Q: What does DD-PBE0 on HSE06 geometries give for the nitrogen-titanium pair (N(O)–Ti(Hf)) in ordered Hf₀.₅Zr₀.₅O₂ (Pc) (polar orthorhombic phase, Hf and Zr in alternate (001) planes, charge 0, spin 1/2, on the O site with 2 Hf and 1 Zr at a mean 2.11 Å, about C1 symmetry, nucleus: Ti with 1 N at 1.94 Å and 6 O at 2.02 to 2.32 Å, part of the defect, 1.94 Å from the atom with the most spin) (remark: not checked against measurements; this charge is never the stable one)?
A: The quadrupole coupling eQVzz/h of ⁴⁷Ti is 32.3 MHz.

Task: estimate the PBEsol on HSE06 geometries result for the chlorine-titanium pair (Cl(C)–Ti(Si)) in 4H-SiC (4H polytype, charge +1, spin 1, on the quasi-cubic site of C and the quasi-cubic site of Si, about Cs symmetry, nucleus: Ti with 4 C at 1.96 to 2.38 Å, 1 Cl at 2.41 Å and 1 Si at 2.63 Å, part of the defect and with the most spin) (remark: not checked against measurements; the ground state is unsure).
Answer: quadrupole coupling eQVzz/h of ⁴⁷Ti 55.5 MHz

Task: estimate the DD-PBE0 on HSE06 geometries result for the hafnium-titanium pair (Hf(Zr)–Ti(Zr)) in monoclinic ZrO₂ (charge -2, spin 1, about C1 symmetry, nucleus: Ti with 7 O at 2.15 to 2.34 Å, part of the defect and with the most spin) (remark: not checked against measurements).
Answer: quadrupole coupling eQVzz/h of ⁴⁷Ti -19.9 MHz

Task: estimate the r2SCAN on HSE06 geometries result for Al on Ti's site next to Mg on Ti's site in rutile TiO2 (P42/mnm) (charge 0, spin 1/2, about C1 symmetry, nucleus: Ti with 6 O at 1.80 to 2.11 Å, 3.93 Å from the atom with the most spin) (remark: a lower, rearranged state exists; the sign means little, as η is near 1).
Answer: quadrupole coupling eQVzz/h of ⁴⁷Ti -18.5 MHz